Crystal; System; Theory; Remark; Polar displacement of the metals along the metal-oxygen chain axis [Å]
an NbOI2-type monolayer of TiOCl2; relaxed from a polar start; DFT-LDA; the same calculation in r2SCAN+rVV10 missed its lab check; 0.152